Calculated properties

* CuNbRhRu (Pmmm): r2SCAN lowest optical phonon frequency at Γ (imaginary shown as negative) 134.2 cm⁻¹, total EPC strength λ 0.432, electronic mean free path at T = 300 K 4.188 nm
* B2GeO6Zn (R-3): r2SCAN+rVV10 average volume per atom 8.7 Å³/atom
* Ti3HfCu2 (P4/mmm), on the lattice of Sc3HfCu2: PBEsol calculated band gap 0.00 eV
* ordered BeHg0.5Zn0.5Se2 (Cm): LDA (remark: doubtful: it includes the strain energy of another functional's geometry) E_f -0.54 eV atom⁻¹